First-principles data

DD-RSH-CAM gives the Cu_Mo defect in hexagonal MoTe2 (remark: this charge state isn't settled) a distance from the Cu atom to its nearest neighbour, Te (charge -2) of 2.52 Å, a displacement of the Cu atom from the lattice site (charge -2) of 0.95 Å, a distance from the Cu atom to its nearest neighbour, Te (charge -4) of 2.52 Å and a displacement of the Cu atom from the lattice site (charge -4) of 0.94 Å.